HfTaN [Pmn21], Pmn21 order with 50% unlike pairs by MACE-MPA-0 (machine-learned potential) => energy relative to the Pm ordering with 50% unlike pairs 11.10 meV atom⁻¹